Mn4Pd3Au8 in P4/mmm | r²SCAN | plasma energy: 5.36 eV | r.m.s. Fermi speed: 7.73 ×10⁵ m/s | ρ$_0$ × λ: 15.0 ×10⁻¹⁶ Ω m² | plasma frequency along the direction where it is lowest: 5.23 eV | largest intraband plasma frequency: 5.42 eV | electrical resistivity times electron mean free path (ρ·λ) for transport along the best axis: 13.9 ×10⁻¹⁶ Ω m²
tetragonal HfPdAu in P4/nmm, no. 129 | r²SCAN | plasma energy: 4.19 eV | r.m.s. Fermi speed: 6.12 ×10⁵ m/s | ρ$_0$ × λ: 17.7 ×10⁻¹⁶ Ω m² | plasma frequency along the direction where it is lowest: 3.69 eV | largest intraband plasma frequency: 4.42 eV | electrical resistivity times electron mean free path (ρ·λ) for transport along the best axis: 15.7 ×10⁻¹⁶ Ω m²
L12 ScPd3 in Pm-3m | r²SCAN | plasma energy: 4.72 eV | r.m.s. Fermi speed: 4.69 ×10⁵ m/s | ρ$_0$ × λ: 12.0 ×10⁻¹⁶ Ω m²
cubic Cs$_2$LiEuI$_6$ in Fm$\bar{3}$m, no. 225 | r2SCAN+rVV10 | plasma energy: 0.77 eV | r.m.s. Fermi speed: 1.21 ×10⁵ m/s | ρ$_0$ × λ: 107 ×10⁻¹⁶ Ω m² | spin polarisation of the current: 86 %